{"formula": "FeNiRh6", "sg": "P4/mmm, tetragonal", "xc": "r2SCAN", "interband ε2 (3 eV)": 15, "interband ε2 (5 eV)": 4.8}
{"formula": "Y2VZnN", "sg": "P4/mmm", "xc": "r2SCAN", "log moment slope with log volume": 0.71, "hydrostatic bulk modulus [GPa]": 101}
{"formula": "ThMoB4", "sg": "Cmmm", "xc": "r2SCAN", "field gradient Vzz (Th) [×10²¹ V/m²]": -9.95, "field gradient's asymmetry (Th)": 0.77, "quadrupole coupling size (Th) [MHz]": 748, "highest NQR line (Th) [MHz]": 206, "field gradient Vzz (Mo) [×10²¹ V/m²]": 2.36, "field gradient's asymmetry (Mo)": 0.11}
{"formula": "Rb2GaTe3O12", "sg": "R-3m, rhombohedral", "xc": "r2SCAN", "quadrupole coupling size (Ga) [MHz]": 0.386, "highest NQR line (Ga) [MHz]": 0.193, "field gradient Vzz (Te) [×10²¹ V/m²]": -21.3, "field gradient's asymmetry (Te)": 0.18}
{"formula": "V4AlC2Sb", "sg": "P-6m2", "xc": "r2SCAN", "field gradient Vzz (Sb) [×10²¹ V/m²]": -24.4, "field gradient's asymmetry (Sb)": 0.03, "quadrupole coupling size (Sb) [MHz]": 320, "highest NQR line (Sb) [MHz]": 96.1}
{"formula": "GaSbO3", "sg": "Pcca, orthorhombic", "xc": "r2SCAN", "nearest neighbours (Ga–O) [Å]": 1.83, "nearest neighbours (Sb–O) [Å]": 2.04}
{"formula": "Na2SrNpF8", "sg": "I-4m2, tetragonal", "xc": "r2SCAN", "distance to the next valence band of its spin [eV]": 0.00, "distance to the valence top of the other spin [eV]": 2.62}
{"formula": "Cs2AgBaCl5", "sg": "Cmc21, orthorhombic", "xc": "r²SCAN+rVV10", "electron effective mass [m_e]": 0.49}
{"formula": "SrRh2GaSn", "sg": "P4/nmm, tetragonal", "xc": "r2SCAN", "density [g/cm³]": 7.76}
{"formula": "Li3Cu4NiO8", "sg": "C2/m, monoclinic", "xc": "r²SCAN+U", "mean Bader basin volume (Li) [Å³]": 3.0, "mean Bader basin volume (Cu) [Å³]": 8.7, "mean Bader basin volume (Ni) [Å³]": 7.5, "mean Bader basin volume (O) [Å³]": 11.7}
{"formula": "YbRu3B2", "sg": "P6/mmm", "xc": "r2SCAN", "reflectance (450 nm) [%]": 43, "reflectance (550 nm) [%]": 48, "reflectance (633 nm) [%]": 62, "reflectance (650 nm) [%]": 63}
{"formula": "Ca2Bi2Se5", "sg": "P-3m1, trigonal", "xc": "r²SCAN+rVV10", "electron effective mass [m_e]": 0.29}
{"formula": "Rb2PdH4", "sg": "P42/mnm", "xc": "r2SCAN", "computed least direct gap [eV]": 3.31}
{"formula": "CoIrZnGa", "sg": "F-43m, cubic", "xc": "r2SCAN", "mean Bader basin volume (Co) [Å³]": 11.5, "mean Bader basin volume (Ir) [Å³]": 19.3, "mean Bader basin volume (Zn) [Å³]": 10.2, "mean Bader basin volume (Ga) [Å³]": 10.9}
{"formula": "C23H28N2O5", "sg": "C2", "xc": "r²SCAN+rVV10", "electrons per atom (filled shells, C 2p)": 2.8, "band centre from the valence band top (filled shells, C 2p) [eV]": -4.78, "electrons per atom (filled shells, H 1s)": 0.7, "band centre from the valence band top (filled shells, H 1s) [eV]": -5.43, "electrons per atom (filled shells, O 2p)": 4.5, "band centre from the valence band top (filled shells, O 2p) [eV]": -3.79}
{"formula": "Ru3AlSi2", "sg": "P4/mmm", "xc": "r2SCAN", "formation energy [eV/atom]": -0.7}
{"formula": "Ca3Ga3N5", "sg": "P-1", "xc": "r2SCAN", "nearest neighbours (Ga–N) [Å]": 1.90, "nearest neighbours (Ca–N) [Å]": 2.33}
{"formula": "La3Pd2Si2N3", "sg": "I4/mmm, tetragonal", "xc": "r2SCAN", "mean Bader basin volume (La) [Å³]": 20.7, "mean Bader basin volume (Pd) [Å³]": 18.6, "mean Bader basin volume (Si) [Å³]": 10.7, "mean Bader basin volume (N) [Å³]": 16.9}
{"formula": "Rb4Pa3USe8", "sg": "R-3m", "xc": "r²SCAN+rVV10", "electrons per atom (filled shells, U 5f)": 3.1, "band centre from the Fermi level (filled shells, U 5f) [eV]": -0.87, "electrons per atom (filled shells, Se 4p)": 4.6, "band centre from the Fermi level (filled shells, Se 4p) [eV]": -3.79}
{"formula": "YAg2Ge2", "sg": "I4/mmm", "xc": "r2SCAN", "colour CIELAB (L*)": 74, "colour CIELAB (a*)": 0.00, "colour CIELAB (b*)": 0.00, "colour CIELAB (C*)": 0.00}
{"formula": "MoAlSb", "sg": "I4mm, tetragonal", "xc": "r2SCAN", "resistivity times mean free path along worst axis [×10⁻¹⁶ Ω m²]": 117}
{"formula": "C15H15FN2OS", "sg": "Cc, monoclinic", "xc": "r²SCAN+rVV10", "elastic constant (C44) [GPa]": 11.7, "elastic constant (C55) [GPa]": 1.2, "elastic constant (C66) [GPa]": 1.3, "elastic constant (C15) [GPa]": 1.3, "elastic constant (C25) [GPa]": -0.4, "elastic constant (C35) [GPa]": -3.7}
{"formula": "SrPd2Ag10", "sg": "Fmmm", "xc": "r2SCAN", "field gradient Vzz (Sr) [×10²¹ V/m²]": -1.54, "field gradient's asymmetry (Sr)": 0.42, "quadrupole coupling size (Sr) [MHz]": 11.3, "highest NQR line (Sr) [MHz]": 1.86, "field gradient Vzz (Pd) [×10²¹ V/m²]": -5.54, "field gradient's asymmetry (Pd)": 0.85}
{"formula": "Ba3SrCo4O12", "sg": "Pm, monoclinic", "xc": "r²SCAN+U shifted to the HSE06 gap", "refractive index at long wavelengths": 2.32, "electronic permittivity": 5.37, "refractive index at 589 nm": 2.47, "birefringence at long wavelengths": 0.294, "birefringence at 589 nm": 0.376, "Abbe number": 10}